Simulation summary

HSE06 hybrid DFT gives InSnP (F-43m) an energy of formation of 0.48 eV/atom.
DFT-LDA predicts that Co1 In2 Ir3 Zr2 (C222) ((010) plane strained biaxially by +2%) has a density of states within about 0.2 eV of the Fermi level of 0.450 states/eV per atom.
PBEsol+DMFT predicts that Nb2 Re1 S8 Zr1 (P3m1) has a computed band gap of 0.00 eV.
r2SCAN meta-GGA predicts that Al1 Ga1 Hg1 S2 Se1 Te1 (P1) has a mean distance from Te to its 3 nearest neighbours of 2.665 Å.
GGA-PBEsol predicts that Mg1 N4 Ti1 Zn1 Zr1 (P2/m) (remark: doubtful) has a mean electronic relative permittivity of 11.14 and a long-wavelength refractive index (mean over directions) of 3.338.
r2SCAN meta-GGA predicts that As1 Ba1 Ga1 (P3m1) has an elastic constant C13 of 30.95 GPa, an elastic constant C33 of 61.02 GPa, an elastic constant C44 of 36.30 GPa, a Poisson's ratio (Hill average) of 0.268, a longitudinal speed of sound in a polycrystal of 3.633 km/s and a transverse speed of sound in a polycrystal of 2.046 km/s.
SevenNet-l3i5 (machine-learned potential) predicts that Li1 Rh1 Sn1 Zr1 (F-43m) has a volume of 17.0 Å³/atom.
optB88-vdW predicts that BaAl4GeSi2 (P4/mmm) has a volume of 22.2 Å³/atom.
vdW-DF2 gives Ag1 Ba1 Ca1 Cu1 (Amm2) (same cell size and shape as BaCaAuAg) a density of states within about 0.2 eV of the Fermi level of 0.659 states/eV per atom and a mean Fermi velocity of 4.166 10⁵ m/s.
r2SCAN meta-GGA predicts that Ti2PdAu (Fm-3m) has a density of 10.12 g/cm³, a mean distance to the nearest neighbour of 2.771 Å, a lattice constant a of 6.399 Å and a mean distance from the Ti site to its 8 nearest neighbours of 2.771 Å.
PET-OMat-S+D3(BJ) (machine-learned potential) gives K2 Si1 Te4 Zn1 (I-42m) an energy of formation of -0.60 eV/atom.
optB86b-vdW gives Al1 As2 Ga3 Se1 Sn1 (Cm) (remark: doubtful: it includes the strain energy of another functional's geometry) an energy of formation of -0.28 eV/atom.
HSE06 hybrid DFT gives GaB2NSb2 (P3m1) a density of states within about 0.2 eV of the Fermi level of 0.060 states/eV per atom.
DFT-LDA gives Ba3 O1 S1 Se3 Si1 (Cm) an energy of mixing from Ba3SiS4O and Ba3SiSe4O in the R3m structure of -4.076 meV/atom.
r2SCAN meta-GGA predicts that Ag2 Au4 Ca1 (I4/mmm) has a resistivity from phonons at 300 K (in the basal plane) of 9.728 μΩ cm, a resistivity from phonons at 300 K (along c) of 13.06 μΩ cm, an electron-phonon coupling constant λ of 0.330 and an electrons' mean free path at 300 K of 13.59 nm.
DFT-LDA predicts that Ge3 Si3 Sn2 (Cm) has a transverse speed of sound in a polycrystal of 3.135 km/s and an elastic Debye temperature of 361.4 K.
r2SCAN meta-GGA gives In2 N3 Sc1 (P-3m1) ((0001) plane strained biaxially by -1%) a computed smallest direct gap of 1.662 eV.
HSE06 hybrid DFT gives Ba2 Hf1 O6 Zr1 (Fm-3m) ((001) plane strained biaxially by -3%) a lowest optical phonon at the zone centre (negative if imaginary) of -111.6 cm⁻¹.
HISS+SOC gives Ta1 Te4 (P4/mcc) ([001] axis strained uniaxially by -0.8%) an energy relative to the unstrained cell of 0.578 meV/atom and a uniaxial stress, positive in tension of -0.799 GPa.
GGA-PBEsol gives Co1 In1 Ni1 Sc1 (F-43m) an elastic constant C12 of 110.0 GPa, an elastic constant C44 of 85.96 GPa, a largest spin moment on one atom of 0.728 μB, a Poisson's ratio (Hill average) of 0.303, a longitudinal speed of sound in a polycrystal of 5.236 km/s and a transverse speed of sound in a polycrystal of 2.784 km/s.
vdW-DF-cx predicts that C2 N2 Nb3 Ta1 (P3m1) (remark: doubtful: it includes the strain energy of another functional's geometry) has an energy of formation of -0.95 eV/atom.
DFT-LDA gives Cd1 Se1 Te1 Zn1 (R3m) ((10-10) plane strained biaxially by -0.8%) an energy relative to the unstrained cell of 0.981 meV/atom and a mean in-plane stress, positive in tension of -0.700 GPa.
r2SCAN meta-GGA gives Mg5ZnTe2SSe3 (P1) a static permittivity of 7.6.
r²SCAN+D3(BJ) predicts that Al1 Bi2 O6 Sc1 (R3) ((0001) plane strained biaxially by +0.75%) has a volume of 12.4 Å³/atom.